Computed values

According to transition-state theory on r2SCAN+rVV10 (no better than guessing on published processes), the initial uptake of tetrakis(dimethylamido)hafnium after the inhibitor (diethylamino)trimethylsilane (100 Pa; a full layer wherever it stays) on bare W(110) vs. amorphous Si3N4, NH2 and NH densities 4.3 and 4.3 nm⁻² (precursor at 10 Pa) (remark: this method missed its lab check on sticking probabilities; first steps on ideal surfaces, not a film's selectivity; one patch of a glass that a learned potential made; the slab has a lower form; this approach missed its lab check on selectivity; uptake on W(110) may be too high) has a log10 of the relative uptake rate on W(110) versus Si3N4 at 150 °C of -16.5, a log10 of the relative uptake rate on W(110) versus Si3N4 at 250 °C of -13.7 and a log10 of the relative uptake rate on W(110) versus Si3N4 at 350 °C of -11.6.